Computed values

Hf$_2$Zr$_2$H$_7$O (Cmm2) (superlattice with a 1 + 1 repeat) was studied in PBE, where its average distance from Hf to its 8 nearest neighbors equals 2.076 angstrom. Within PBE, Hf$_3$Ta$_3$Ti$_2$ (Pmma) (superlattice with a 2 + 2 repeat) is found to have an average distance from Hf to its 8 nearest neighbors of 3.002 angstrom.